Computed values

According to HSE06, ordered Mg3Ga0.5Al0.5 [Amm2] has an atomic volume of 20.9 Å^3/atom.
At the r²SCAN level, SC16 GaAs (under uniaxial strain of +3% in the [001] direction) shows a wavenumber of the lowest-lying optical phonon at the Brillouin zone centre (negative if imaginary) of 70.84 cm⁻¹.
At the LDA level, ZrZnInAl intermetallic [Pmmm] (remark: without LO-TO splitting) shows a highest-frequency Γ mode without LO–TO splitting of 308 cm⁻¹.
At the PET-OMat-S (machine-learned potential) level, PbSrSSe [P4/mmm] shows a ΔEf of -1.32 eV/atom.
At the OFR2 level, LuSi (lutetium silicide) [Cmcm] shows a density of states within about 0.2 eV of the Fermi energy of 0.441 states/eV per atom and an average electron speed at the Fermi level of 5.103 10⁵ m/s.
At the BEEF-vdW level, β-ZrBaP2O8 shows an atomic volume of 15.7 Å^3/atom.
According to GGA-PBEsol, TiRu2Pt2Al3 intermetallic [P4mm] has a ΔEf of -0.87 eV/atom.
At the HSE06+D3(BJ) level, Bi3S3O2 [I4/mmm] (under uniaxial strain of -1.5% in the [100] direction) shows a calculated direct band gap of 0.642 eV, an E_strain of 1.499 meV atom⁻¹ and a σ_uniaxial (tensile > 0) of -1.625 GPa.
According to GGA-PBEsol, BiMg4SbN6 [Cm] has an atomic volume of 14.0 Å^3/atom.
At the MACE-MPA-0 (machine-learned potential) level, ZnAl5 intermetallic [P-1] (remark: doubtful) shows a bulk modulus B of 77 GPa.
According to GGA-PBEsol, PtBaTeO6 [P312] has a bulk modulus B of 101 GPa.
According to MACE-MPA-0 (machine-learned potential), BaAu2Sn2 [I4/mmm] (+4.5% shear strain between [110] and [001]) has an E_strain of 3.909 meV atom⁻¹ and a shear stress component of 1.016 GPa.